Simulation summary

1T-NbS₂ | optB88-vdW | N(E) within ~0.4 eV of EF 0.544 states/eV per atom